{"formula": "the reaction chd* → cyclo[CH2CHCHCHCHCH]* + H* on Ru(0001) precovered with 0.6 cymene per nm²", "case": "1.59 nm² cell, chd: 1,3-cyclohexadiene, cymene: p-cymene", "xc": "RPBE//rev-vdW-DF2", "activation barrier relative to the adsorbed reactant [eV]": 0.06}
{"formula": "GaAs", "sg": "F-43m", "case": "interstitial Li at the Ga core of the perfect 60° dislocation, Burgers vector 1/2⟨110⟩, line along ⟨110⟩, glide plane (111), core structure: glide set, with a 5/7 ring and a single period, one defect per 16.0 Å of line", "xc": "DFT-r2SCAN", "nearest-neighbor distance of Li at the dislocation core, charge state +1 [Å]": 2.52, "Loewdin partial charge of the lithium atom at the dislocation core, for overall defect charge +1 [e]": 0.75, "distance of the lowest-energy site from the dislocation core centre, charge state +1 [Å]": 7.8, "percentage excess in Voronoi volume, in the pristine core, at its preferred site in charge state +1 [%]": 5.3}
{"formula": "ZrHfO4", "sg": "Pc, No. 7", "case": "hydrogen–strontium complex (H_{i}–Sr_{Hf}), chemically ordered alloy, most stable configuration at every charge state", "xc": "DD-r2SCAN", "remark": "not checked against measurements", "relaxation volume in charge state -3 with the Fermi level at the valence band maximum [Å³]": 17.3, "V_rel (q = -3, EF = CBM) [Å³]": 10.9, "linear strain dependence of the formation energy under in-plane biaxial tension on (001), defect charge -3, Fermi level pinned at the valence band edge [meV/%]": -214, "∂E_form/∂ε for [100] uniaxial loading with free lateral relaxation, tensile strain positive, charge -3, Fermi energy at the VBM [meV/%]": -10}
{"formula": "slab model of the antipolar orthorhombic Pbca ZrO2 (001) surface (free-standing, 6 cation layers)", "case": "indexed to lattice parameters 10.1, 5.3 and 5.1 Å, clean slab, each 53 Å² surface cell containing 1 O vacancy and 2 Al on outermost-layer Zr sites", "xc": "r2SCAN+rVV10", "remark": "not checked against measurements", "average ECN of Al": 4.3, "mean Al–ligand bond length [Å]": 1.828, "average Bader charge on the aluminum atoms [e]": 2.49, "shortest Al–Al distance [Å]": 3.77, "d_min(Al–V_O) [Å]": 2.51, "average change in the vectors between bonded atoms far from any dopant [Å]": 0.02}
{"formula": "amorphous multicomponent oxide with In, Ga and Zn cations in a mole ratio of 2:1:3", "case": "O atom (bonded to 1 In, 1 Ga and 2 Zn; 3.04 Å from the defect) at an O vacancy with one H 3.6 Å away (charge -1; as H on metal; the missing O was bonded to 1 In, 2 Ga and 1 Zn; the metals nearest to the vacant site are Ga at 1.3 Å, In at 1.7 Å, Zn at 2.7 Å, Ga at 3.1 Å and Zn at 3.3 Å)", "xc": "HSE06 on r2SCAN geometries", "remark": "such values missed their lab check; a learned potential made the glass; metals trap two of the electrons, and in HSE06 such forms are almost never as stable as charge +1; the sign means little, as η is near 1", "¹⁷O quadrupole coupling constant (C_Q) [MHz]": -3.03}
{"formula": "otherwise clean (110)-oriented InP surface", "case": "reaction Cl* + H* → HCl(g) (recombinative desorption) at two bonded surface atoms (In-Cl and P-H), 1.47 nm² slab cell", "xc": "HSE06-D3(BJ)//r2SCAN+rVV10", "remark": "not checked against measurements", "reaction energy ΔEr to the isolated products [eV]": 1.56, "E_rxn, adsorbed final state, no desorption [eV]": 1.18, "ΔE_des of the gaseous product [eV]": 0.38}
{"formula": "amorphous multicomponent oxide with In, Ga and Zn cations in a mole ratio of 5:1:3", "case": "Zn atom (bonded to 5 O; 3.76 Å from the defect) at an O vacancy with one H 3.0 Å away (charge -1; as H on metal; the missing O was bonded to 1 Ga and 2 Zn; the metals nearest to the vacant site are Ga at 1.6 Å, Zn at 1.7 Å, Zn at 2.0 Å, Zn at 3.0 Å and Zn at 3.2 Å)", "xc": "DFT-r2SCAN", "remark": "such values missed their lab check; a learned potential made the glass; it may ionize in a larger cell; metals trap two of the electrons, and in HSE06 such forms are almost never as stable as charge +1", "C_Q (e²qQ/h) of ⁶⁷Zn [MHz]": 19.2, "quadrupolar asymmetry parameter ηQ": 0.23}
{"formula": "ferroelectric Pca2_1 ZrO2(001) film sandwiched between W(110) electrodes under short-circuit conditions", "case": "8 cation planes thick, bcc W strained to fit the film, abrupt single-domain model, polarization counted from cubic fluorite, with 1/2 F added for each outermost cation at its top interface, polarized toward the top interface", "xc": "LDA on r2SCAN+rVV10 geometries", "remark": "not checked against measurements", "Ez in the film (+z along the out-of-plane polarization) [MV/cm]": 0.9}
{"formula": "vacant O site in amorphous In–Sn oxide (In:Sn = 5:1)", "case": "5-site average, 4 In around the O site, Fermi level at the CBM, chemical potential from ½O2", "xc": "DFT-HSE06", "remark": "a learned potential made the glass; not checked against measurements; some of its traps are shallow in r2SCAN, and may ionise in a larger cell; at some sites another trap is over 1 eV lower", "charged-state formation energy (q = 0) [eV]": 3.47}
{"formula": "baddeleyite (ZrO2)", "case": "silver-for-zirconium substitution (AgZr), total magnetic moment 1 μB for q = 0 and 0 μB for q = -1", "xc": "DFT-r2SCAN", "remark": "one charge is never the lowest (negative U); the same atoms are lower as another defect; this method missed its lab check", "(0/1-) thermodynamic transition level above the valence band edge [eV]": 0.39, "(0/1-) thermodynamic transition level below the conduction band edge [eV]": 3.76}
{"formula": "tetragonal IrO2", "sg": "P42/mnm, No. 136", "case": "interstitial lithium diffusion", "xc": "DFT-r2SCAN", "Bader atomic charge of lithium in the transition-state configuration [e]": 0.88, "μ(Li) at the transition state [μ_B]": 0, "V_rel (saddle point) [Å³]": 4.9, "shortest Li-O interatomic distance at the saddle point [Å]": 1.77}
{"formula": "the gas-phase dissociative electron attachment e⁻ + MgCp(NHtBu) → MgCp⁻ + NHtBu", "xc": "ωB97M-V//ωB97X-D3(BJ)", "remark": "not checked against measurements", "thermodynamic threshold energy at 0 K [eV]": 2.35}
{"formula": "reconstructed clean m-HfO2(001) surface", "case": "recoil ejection of O from the surface, single trajectory, O bonded to 3 Hf atoms of the slab and 1.59 Å lower than the highest atom, given 12.32 eV of kinetic energy along the outward normal, 1.06 nm² supercell, T = 0 K", "xc": "r2SCAN molecular dynamics", "ΔE_pot(t = 4.47 fs) [eV]": 0.86, "ΔE_pot(t = 9.2 fs) [eV]": 2.42, "ΔE_pot(t = 13.49 fs) [eV]": 4.18, "ΔE_pot(t = 19.48 fs) [eV]": 6.39, "ΔE_pot(t = 26.45 fs) [eV]": 7.60, "ΔE_pot(t = 33.08 fs) [eV]": 8.41}
{"formula": "ZrO2 (monoclinic, (010) orientation) between TiN(001) electrode layers", "case": "added Cl atom (bonded to 2 Zr at 2.53 to 2.61 Å and 1 Ti at 2.54 Å; 2.3 Å into the monoclinic ZrO2(010) from the electrode's outer plane) at Cl on O's site (2.3 Å into the monoclinic ZrO2(010) from the electrode's outer plane) in a stack", "xc": "PBEsol ΔSCF on r2SCAN geometries", "remark": "atoms' shifts narrowly missed their lab check; one small model of the interface; the stack has a lower, rebuilt form; includes a wider rearrangement of the stack; the stack's own moments are left out; the oxide's binding energies are probably too high", "Cl 2p3/2 CEBE (zero at EF, scale calibrated to one measured line) [eV]": 199.78}
{"formula": "MoF6* + Al* → MoF5* + AlF* on Mo(321) predosed to 5.4 Al per nm²", "case": "simulation cell of 1.11 nm² in the surface plane", "xc": "rev-vdW-DF2", "remark": "further bonds break past the saddle", "TS Mo···F distance (bond cleavage) [Å]": 2.07, "F–Al distance in the transition state, forming bond [Å]": 2.50, "abs(ν_imag) at the TS, rigid slab [cm^-1]": 140, "q_ads(TS), net Bader charge [e]": -1.89, "ZPE difference between transition state and initial state [eV]": -0.02}
{"formula": "hexagonal Ti3SiC2", "sg": "P63/mmc, No. 194", "case": "vacancy-mediated migration of vanadium, occupying the Si lattice site, associated with a missing Si atom", "xc": "PBEsol on r2SCAN geometries", "remark": "not checked against measurements", "vacancy–solute binding energy, positive for attraction [eV]": -0.02}
{"formula": "hydroxylated α-Al2O3(0001) with a bridging OH density of 15.3 nm⁻²", "case": "band of the rock of CH3 bonded to C (mixed with the twist of CH2 bonded to C and Zn; wag of CH2 bonded to C and Zn; the lower in wavenumber of 2 such; 2 modes per cell) at the reacting site after the step O-SiMe3* + ZnEt2 → O-ZnEt* + SiMe3Et (earlier: SiMe3(NMe2) binds at O-H and loses NMe2 as HNMe2), lateral cell size 1.4 nm²", "xc": "DFT-PBEsol", "remark": "not checked against measurements; another conformer than in r2SCAN+rVV10; the product may have lower forms; rough, from few k-points", "absolute IR intensity A per cell (E ∥ surface, both directions summed) [km/mol]": 21}
{"formula": "OH over fluorinated c-In2O3(111) (bixbyite, 10.1 F per nm²)", "case": "molecular adsorbate, areal density 0.56 nm⁻²", "xc": "r2SCAN+rVV10", "remark": "one of several forms of this termination; a bond of the surface opens", "shortest O-In bond length between adsorbate and surface [Å]": 2.22, "shortest hydrogen bond donated by the adsorbate's O-H group, H···F distance [Å]": 1.51, "largest O-H bond length change, adsorbed minus free molecule [Å]": 0.054}
{"formula": "Ir deposition on an Ir(100) substrate by thermal ALD with sequential exposures to IrF6 and then H2", "case": "doses: 10 Pa for 2 s then 100 Pa for 10 s, with 5 s purges", "xc": "a mean-field microkinetic model on optB88-vdW//rev-vdW-DF2 (worse than guessing on published processes)", "remark": "this model missed its lab check; etching; that may be false, as this functional puts deposition too far uphill", "net Ir atom uptake per ALD cycle at 400 °C [atoms/nm²]": -2.6}
{"formula": "amorphous InGaO_x (In/Ga = 2/1)", "case": "O atom (bonded to 3 In and 1 Ga; 3.12 Å from the defect) at an O vacancy holding one H (charge +1; as H on metal; the missing O was bonded to 4 In; nearest metals In at 2.0 Å, In at 2.3 Å, In at 2.4 Å, In at 2.5 Å and In at 3.3 Å)", "xc": "HSE06 on r2SCAN geometries", "remark": "such values missed their lab check; a learned potential made the glass; includes a lasting rearrangement of the glass; the sign means little, as η is near 1", "¹⁷O quadrupole coupling constant (C_Q) [MHz]": -2.27}
{"formula": "luzonite-type AlGa3As4", "case": "ruthenium interstitial (Ru_{i}), atomically ordered alloy, growth limit most favourable to defect formation, ruthenium chemical potential of -0.6 eV measured from the element", "xc": "r2SCAN with HSE06 band edges", "remark": "a lower state may be missing; an unsure finite-size correction; not checked against measurements", "formation energy (charge +3, Fermi level at VBM) [eV]": 3.07}
{"formula": "the reaction Cu(acac)2* → Cu(acac)* + acac* on Al-terminated θ-CuAl2(001) precovered with 1.6 acac per nm²", "case": "1.83 nm² cell, acac: acetylacetonate", "xc": "harmonic transition-state theory on r2SCAN+rVV10//rev-vdW-DF2", "remark": "the same calculation in rev-vdW-DF2 missed its lab check on clean surfaces' barriers; the surface itself rearranges; the layer rearranges into a higher form than its reference, and a lower one may exist; an adsorbed state may be short-lived; it may split as it lands; the saddle has no imaginary mode on a rigid slab; the saddle is mainly another motion than the bond's breaking; may be too fast, as any rise to the separated fragments isn't counted", "log10(kf/s⁻¹) at 200 °C": 9.9, "log10(kf/s⁻¹) at 300 °C": 10.4, "log10(kf/s⁻¹) at 400 °C": 10.8}
{"formula": "hexagonal NbSi2", "sg": "P6222, No. 180", "case": "scandium-for-niobium substitution (ScNb), Δμi ≤ 0 and vacancy E_f ≥ 0 as the only bounds on the rich limits, no limits from other compounds", "xc": "DFT-r2SCAN", "remark": "not checked against measurements", "defect formation energy of dissolved Sc, Nb-rich chemical potentials, bulk Sc reference [eV]": 0.57, "defect formation energy of dissolved Sc, Si-rich chemical potentials, bulk Sc reference [eV]": -1.04}
{"formula": "diamond cubic Si", "sg": "Fd-3m", "case": "B on Si's site next to interstitial Cr, charge 0, C3v symmetry", "xc": "RPBE at r2SCAN's lattice", "remark": "further local modes may be missing", "shortest B–Si bond length at the defect (64-site supercell, single k-point) [Å]": 2.064}
{"formula": "Si0.5Ge0.5(100)-(2×1), with one H on each dimer atom", "case": "surface Si atom (bonded to 3 Ge, and to Ti of the adsorbate; 0.1 Å above the adsorbate-free surface's top heavy atom) beside the adsorbed product of the step Si-H* + Ti(OiPr)4 → Si-Ti(OiPr)3* + iPrOH, coverage 0.82 per nm²", "xc": "PBEsol ΔSCF on r2SCAN+rVV10 geometries", "remark": "its lab check passed, but had no case like this; one random arrangement of the alloy; the product may have lower forms", "EB(Si 2p3/2) (adsorbate-free surface E_vac = 0, calibrated to one experimental line) [eV]": 103.76, "EB(Si 2p3/2) − EB(substrate Si 2p3/2) [eV]": -0.32}
{"formula": "m-ZrO2 (-111) slab in vacuum (P21/c, 6 cation layers)", "case": "2 H2O on each face, 2 La_Zr + 1 V_O per 44 Å² cell, dopants in the subsurface cation layer", "xc": "one-shot HSE06 on r2SCAN+rVV10 orbitals and geometries", "remark": "not checked against measurements", "reaction energy for La doping that consumes hexagonal La2O3 and yields monoclinic ZrO2 [eV per La]": 0.627}
{"formula": "ZrSSe (S-Zr-Se from the bottom) on ZrS2 bilayer sliding from AbC AbC to AbC BcA stacking", "case": "stacking notation starts at the bottom, capitals mark anions, common in-plane lattice imposed on the layers", "xc": "optB86b-vdW", "remark": "not checked against measurements; sensitive to the choice of valence shells", "Eb in AbC AbC stacking [meV/Å^2]": 21.98, "sliding barrier out of AbC AbC stacking [meV per unit cell]": 30.27, "sliding barrier normalized by interface area, out of AbC AbC stacking [meV/Å^2]": 2.581, "Eb for sliding from AbC BcA stacking [meV per unit cell]": 2.55, "maximum lateral shear stress between the layers, starting from AbC AbC stacking [MPa]": 465}
{"formula": "cubic W", "sg": "Im-3m, No. 229", "case": "interstitial tungsten atom at a ⟨100⟩-type edge dislocation, ⟨100⟩(011) slip system, dislocation line along ⟨011⟩, one defect every 8.9 Å along the dislocation", "xc": "RPBE on PBEsol geometries", "remark": "the same calculation in r2SCAN missed its lab check; may not be converged with the cell's size", "defect–dislocation binding energy, positive for attraction [eV]": 10.79}
{"formula": "O diffusion along the coincidence interface of Ir(111) with N-terminated wurtzite AlN(000-1)", "case": "4:3 surface unit cells, twist angle 30°, in-plane strain in AlN of 1% and 1%", "xc": "DFT-PBEsol", "remark": "the same calculation in r2SCAN missed its lab check; an idealized interface; metastable, as the host can rebuild around the defect", "diffusion barrier of interstitial O along [-101] [eV]": 0.81, "diffusion barrier of interstitial O along [1-21] [eV]": 0.81}
{"formula": "F-terminated wurtzite ZnO(10-10) with 11.9 F/nm²", "case": "ligand transfer F* + TaCl5 → Cl* + TaFCl4, which hands Cl to a top Zn atom (originally bonded to 4 F and 1 O), lateral cell area of 1.34 nm²", "xc": "r2SCAN+rVV10", "remark": "this method missed its lab check on barriers; a higher saddle may lie on the way; a lower path may exist; the surface is metastable, as it has a lower form", "forward activation barrier starting from the adsorbed reactant [eV]": 0.30, "transition-state energy relative to the separated reactants [eV]": -1.50, "barrier for the reverse step, starting from the adsorbed products [eV]": 0.57}
{"formula": "intermediate in the aqueous cleavage of the Si-H bond of SiH(SiH3)F-H (a cluster model of silicon) by HF2⁻", "case": "3 further explicit waters, etchant at 1 mol/L, associative path; at this point: adduct", "xc": "ωB97M-V/SMD//B3LYP-D4", "bond order (Wiberg) of the Si–H linkage to the departing fragment": 0.90, "q_IAO(central Si) [e]": 0.94, "IAO-derived partial atomic charge on the H being displaced [e]": -0.20}
{"formula": "CF adsorbed on α-cristobalite SiO2(101) with 2.4 OSiMe3 and 2.4 OH per nm²", "case": "coverage 0.61 per nm², reacted: C2H3F (with CH3 from the surface, on Si)", "xc": "r2SCAN+rVV10", "remark": "not checked against measurements; one of several forms of this termination; other products may be lower", "adsorption energy with surface reaction, referenced to the gas-phase molecule (exothermic negative) [eV]": -3.32}